{"compound": "D022 VPd3", "space_group": "I4/mmm", "method": "HSE12s", "density of electronic states g(E) within roughly 0.4 eV on either side of the Fermi level [states/eV per atom]": 0.511, "spin polarization near the Fermi level [%]": 20.97, "max. atomic spin moment ms [μB]": 2.424}
{"compound": "hafnium zirconium gallium antimonide (HfZr5GaSb2)", "space_group": "Amm2, orthorhombic", "method": "r²SCAN", "density of electronic states g(E) within roughly 0.4 eV on either side of the Fermi level [states/eV per atom]": 0.403, "Voigt–Reuss–Hill shear modulus [GPa]": 64.06, "VRH-averaged elastic modulus E [GPa]": 163.0, "ΔE_mix vs. P-62m Hf6GaSb2 and P-62m Zr6GaSb2 [meV atom⁻¹]": -15.20, "Poisson's ratio (Voigt–Reuss–Hill average)": 0.272, "polycrystalline longitudinal elastic wave velocity vl [km s⁻¹]": 5.059}
{"compound": "Ag6SnSb", "space_group": "P4/mmm", "system": "Pb substituting for Sn, 1 in 4", "method": "HSE06", "remark": "doubtful", "density of electronic states g(E) within roughly 0.4 eV on either side of the Fermi level [states/eV per atom]": 0.237}
{"compound": "titanium zinc nitride (Ti3Zn3N)", "space_group": "Fd-3m, cubic", "system": "In_{Zn} (6-fold site), 1-in-12 replacement", "method": "r²SCAN", "density of electronic states g(E) within roughly 0.4 eV on either side of the Fermi level [states/eV per atom]": 0.665}